Computed values

Calculations on a surface Hf atom (bonded to 6 O, and to F of the adsorbate; 2.0 Å below the adsorbate-free surface's top heavy atom) beside reacted HF (split into F (on Hf) and H (on O)) on surface-hydroxylated m-HfO2(-111) (2.3 OH_t and 2.3 OH_br per nm²) (surface concentration Γ = 0.76 nm⁻²) with r²SCAN+rVV10 (remark: other products may be lower) yield a minimum bond distance r_min(Hf–O) of 2.07 Å, a max. Hf-O bond distance of 2.25 Å and a surface–adsorbate Hf–F bond length of 2.02 Å.